compound  symmetry  functional  result
Si2Te  P2/c  optB86b-vdW  density 4.03 g/cm³; energy above competing phases 82 meV/atom; states at Fermi level 0.11 per eV per atom
ZrMn2  P63/mmc  DFT-r2SCAN  density 6.70 g/cm³; energy above competing phases -65 meV/atom; cohesive energy 4.22 eV/atom; states at Fermi level 0.49 per eV per atom
Na$_3$CuO$_2$  Ibam, No. 72  DFT-r2SCAN  density 3.39 g/cm³; energy above competing phases 7 meV/atom; cohesive energy 3.37 eV/atom
TlGeF$_3$  P1, No. 1  r2SCAN+rVV10  density 5.75 g/cm³; energy above competing phases 111 meV/atom; cohesive energy 3.95 eV/atom
Sr$_3$Hg$_2$  P4/mbm, No. 127  DFT-r2SCAN  density 6.06 g/cm³; energy above competing phases 5 meV/atom; cohesive energy 1.74 eV/atom; states at Fermi level 0.80 per eV per atom
La$_4$Pt$_2$I$_3$  P$\bar{3}$m1, No. 164  HSE06+D3  density 7.61 g/cm³; energy above competing phases 42 meV/atom
BaCo$_2$N$_2$  I4/mcm, No. 140  r2SCAN+rVV10  density 5.82 g/cm³; energy above competing phases 54 meV/atom; cohesive energy 4.76 eV/atom; states at Fermi level 0.21 per eV per atom
YMoB$_4$  Pbam, No. 55  DFT-r2SCAN  density 5.96 g/cm³; energy above competing phases -41 meV/atom; cohesive energy 6.43 eV/atom